First-principles data

## half-Heusler TiPtGe (space group F-43m), -0.5% biaxial strain in the (111) plane
HSE06 results
remark: doubtful: it includes the strain energy of another functional's geometry
strain energy E<sub>s</sub>: 1.480 meV atom⁻¹

## orthorhombic Ti<sub>2</sub>NbGe<sub>6</sub> (space group #21), (010) biaxial strain, ε = -2%
PBE results
remark: doubtful
strain energy E<sub>s</sub>: 13.22 meV atom⁻¹

## tetragonal Ag<sub>2</sub>PbGeSe<sub>4</sub> (space group #82), ε = +2% along [110], all other strain components zero
MACE-MPA-0 (machine-learned potential) results
strain energy E<sub>s</sub>: 1.565 meV atom⁻¹
axial stress under uniaxial loading (tensile positive): 0.822 GPa

## orthorhombic InGa<sub>2</sub>P<sub>3</sub> (space group #44), (001) biaxial strain, ε = -1%
PBEsol results
strain energy E<sub>s</sub>: 1.765 meV atom⁻¹
average in-plane stress (tensile positive): -1.245 GPa

## trigonal ordered MgS<sub>0.5</sub>Te<sub>0.5</sub> (space group #156), (0001) biaxial strain, ε = -1%
PBEsol results
strain energy E<sub>s</sub>: 1.110 meV atom⁻¹
average in-plane stress (tensile positive): -0.654 GPa

## tetragonal ordered Rb<sub>0.5</sub>K<sub>0.5</sub>Cl (space group #123), -2.4% [001] uniaxial strain
PET-OMAD-S (machine-learned potential) results
strain energy E<sub>s</sub>: 2.311 meV atom⁻¹
axial stress under uniaxial loading (tensile positive): -1.123 GPa

## trigonal Ti<sub>3</sub>Ta<sub>3</sub>Ru<sub>4</sub>Cu<sub>2</sub> (space group #164), (0001) biaxial strain, ε = -2.4%
r2SCAN results
remark: doubtful
strain energy E<sub>s</sub>: 19.75 meV atom⁻¹

## rutile-type silica, [001]–[110] shear strain: +6.75%
PBE results
strain energy E<sub>s</sub>: 26.33 meV atom⁻¹
shear stress σ<sub>s</sub>: 15.52 GPa

## white tin (tin), (001) biaxial strain, ε = +2%
PET-OMat-S (machine-learned potential) results
strain energy E<sub>s</sub>: 7.686 meV atom⁻¹
average in-plane stress (tensile positive): 2.057 GPa

## rhombohedral ordered PbS<sub>0.25</sub>Se<sub>0.5</sub>Te<sub>0.25</sub> (space group #160), (0001) biaxial strain, ε = +0.5%
PBE results
strain energy E<sub>s</sub>: 0.310 meV atom⁻¹
average in-plane stress (tensile positive): 0.340 GPa

## rhombohedral ordered Mg<sub>0.4</sub>Zn<sub>0.6</sub>O (space group #160), (0001) biaxial strain, ε = -2.4%
PBE results
strain energy E<sub>s</sub>: 11.31 meV atom⁻¹
average in-plane stress (tensile positive): -6.059 GPa

## Ni2Si (space group Pnma), +3% biaxial strain in the (001) plane
PET-MAD-S 1.6 (machine-learned potential) results
strain energy E<sub>s</sub>: 16.26 meV atom⁻¹
average in-plane stress (tensile positive): 7.666 GPa

## tetragonal ordered PbZr<sub>0.5</sub>Ti<sub>0.5</sub>O<sub>3</sub> (space group #99), (001) biaxial strain, ε = +0.8%
SevenNet-l3i5 (machine-learned potential) results
strain energy E<sub>s</sub>: 0.485 meV atom⁻¹
average in-plane stress (tensile positive): 0.720 GPa

## tetragonal lanthanum copper oxyselenide (LaCuOSe) (space group #129), (001) biaxial strain, ε = -0.8%
MACE-MPA-0+D3(BJ) (machine-learned potential) results
strain energy E<sub>s</sub>: 0.944 meV atom⁻¹
average in-plane stress (tensile positive): -1.100 GPa

## Co5Pd (space group Amm2), -1.5% biaxial strain in the (001) plane
PET-OMat-S (machine-learned potential) results
strain energy E<sub>s</sub>: 5.531 meV atom⁻¹
average in-plane stress (tensile positive): -5.149 GPa

## Ga8PAs7 (space group Cm), +3.6% shear strain between [001] and [010]
MACE-MPA-0 (machine-learned potential) results
strain energy E<sub>s</sub>: 3.698 meV atom⁻¹
shear stress σ<sub>s</sub>: 1.409 GPa

## Cd5ZnS3Se3 (space group P3m1), -0.5% biaxial strain in the (0001) plane
r2SCAN results
strain energy E<sub>s</sub>: 0.481 meV atom⁻¹
average in-plane stress (tensile positive): -0.447 GPa

## 8H-ZnS (space group P63mc), +1% biaxial strain in the (0001) plane
SevenNet-l3i5 (machine-learned potential) results
strain energy E<sub>s</sub>: 1.746 meV atom⁻¹
average in-plane stress (tensile positive): 1.354 GPa

## titanium dioxide(B) (space group #12), +1.5% [010] uniaxial strain
GFN1-xTB (tight binding) results
strain energy E<sub>s</sub>: 1.192 meV atom⁻¹
axial stress under uniaxial loading (tensile positive): 2.407 GPa

## rhombohedral Zn<sub>2</sub>HfSnO<sub>6</sub> (space group #146), +1% [11-20] uniaxial strain
PBEsol results
strain energy E<sub>s</sub>: 0.735 meV atom⁻¹
axial stress under uniaxial loading (tensile positive): 2.222 GPa

## monoclinic ordered MoAs<sub>0.75</sub>P<sub>0.25</sub> (space group #5), (100) biaxial strain, ε = -0.5%
PET-OMat-S (machine-learned potential) results
strain energy E<sub>s</sub>: 1.001 meV atom⁻¹
average in-plane stress (tensile positive): -1.993 GPa

## tetragonal MnFeNi<sub>2</sub> (space group #119), -1.5% [100] uniaxial strain
MEAM (force field) results
remark: not the ground state
strain energy E<sub>s</sub>: 0.840 meV atom⁻¹
axial stress under uniaxial loading (tensile positive): -1.523 GPa

## W2MoO9 (space group Cmmm), -1.5% uniaxial strain along [010]
PET-OMat-S (machine-learned potential) results
strain energy E<sub>s</sub>: 3.738 meV atom⁻¹
axial stress under uniaxial loading (tensile positive): -5.111 GPa

## cubic cobalt antimony sulfide (CoSbS) (space group #198), (001) biaxial strain, ε = -2.4%
r2SCAN results
strain energy E<sub>s</sub>: 19.74 meV atom⁻¹
average in-plane stress (tensile positive): -8.200 GPa